Calculated properties

compound & symmetry & functional & result \\
\hline
triclinic HgAsP & #1 & r2SCAN with spin–orbit coupling & spin-orbit-induced spin splitting in the valence band 110 meV; magnitude of the conduction-band spin splitting 39 meV; spin-splitting coefficient α$_{CB}$ 0.27 eV Å \\
monoclinic In$_3$Cu$_2$Sr$_3$ & #12 & r2SCAN & ρ × λ (worst axis) 39.2 ×10⁻¹⁶ Ω m² \\
orthorhombic Ni$_3$LiGe & #63 & r2SCAN & plasma frequency ω$_p$ 4.75 eV; r.m.s. Fermi speed 4.56 ×10⁵ m/s; ρ$_{0λ}$ product 10.7 ×10⁻¹⁶ Ω m²; ω$_p$,min 4.09 eV; maximum plasma frequency 5.41 eV; resistivity–mean free path product along the best axis 9.03 ×10⁻¹⁶ Ω m² \\
Tl4MgU3Te8 & R-3m & r2SCAN+rVV10 & per-atom electron population of the occupied Tl(6s) states 1.9; thallium 6s band centre (filled states only, Fermi level at zero) -5.39 eV; per-atom electron population of the occupied Tl(6p) states 1.0; per-atom electron population of the occupied U(6d) states 2.2; per-atom electron population of the occupied U(5f) states 3.1; uranium 5f band centre (filled states only, Fermi level at zero) -0.68 eV \\
Y2RhIrSi4 & Amm2 & r2SCAN & shortest Ir–Si distance 2.32 Å; shortest Rh–Si distance 2.32 Å; shortest Y–Si distance 3.13 Å \\
monoclinic KCeCO$_7$P & #4 & r2SCAN & ΔH$_f$ -2.52 eV per atom \\
C3H7CoNO7 & P212121 & r2SCAN+U+rVV10 & splitting between the top valence band and the next same-spin band 0.00 eV \\
monoclinic NpTl$_2$I$_4$Br$_2$ & #12 & r2SCAN+rVV10 & calculated band-gap energy 1.44 eV \\
RuTeSe & P213 & r2SCAN & electron density-of-states effective mass 0.33 m_e; effective DOS N$_c$ (T = 300 K) 4.8e+18 cm⁻³; energy offset of the second conduction band from the first 1.15 eV; effective mass of a hole (m*$_h$) 2.6 m_e; valence band DOS mass 9.7 m_e; effective density of states at the valence band edge at 300 K 7.6e+20 cm⁻³ \\
monoclinic MoNaKO$_4$ & #11 & HSE06 & calculated E$_g$^dir 6.04 eV; calculated fundamental gap including spin–orbit effects 6.02 eV \\
tetragonal AuLa$_8$Ge$_5$ & #82 & r2SCAN & elastic constant C$_{16}$ -3.8 GPa \\
C15H18N2O2S & P-1 & r2SCAN+rVV10 & hole effective mass m$_h$* at 24° to the [10−1] axis 9.9 m_e; hole effective mass m$_h$* at 3° to the [101] axis 20 m_e; hole mass 13° off the (010) normal 29 m_e \\